Crystal; System; Theory; Remark; Result
GaN (P63mc) at a doping level of 1.2×10²¹ cm⁻³ (2.78% substitution of Ga by Si); host at its undoped r2SCAN lattice constants, with an ordered array of neutral impurities; r²SCAN; not checked against measurements; "mean linear lattice strain if the cell were freed -0.003 %; lattice strain along c if the cell were freed 0.078 %; lattice strain perpendicular to c if the cell were freed -0.043 %; linear lattice strain per dopant density -0.02 Å³; calculated change in the band gap from the dopants' lattice strain alone -0.003 eV"
e + CH2FCF3 → H + CF3CHF+ + 2e (dissociative ionization, gas phase); parent molecule: 1,1,1,2-tetrafluoroethane; ωB97M-V//ωB97X-D3(BJ); -; thermochemical threshold energy at 0 K 13.85 eV